DFT results

We ran scalar-relativistic r²SCAN on a single gas-phase pair of neutral Ar and Cr atoms (lowest electronic state found) and found that its highest occupied molecular orbital energy at a separation of 0.5 Å is -5.78 eV, its highest occupied molecular orbital energy at a separation of 0.6 Å is -6.44 eV, its highest occupied molecular orbital energy at a separation of 0.7 Å is -5.27 eV, its highest occupied molecular orbital energy at a separation of 0.8 Å is -5.45 eV, its highest occupied molecular orbital energy at a separation of 0.9 Å is -4.01 eV and its highest occupied molecular orbital energy at a separation of 1 Å is -4.06 eV.
We ran RPBE on rescaled r²SCAN geometries on niobium disilicide (#180) (remark: not checked against measurements) and found that its area-normalized bulk ballistic conductance G_bal/A along [11-20] at 300 K is 0.354 ×10¹⁵ S/m².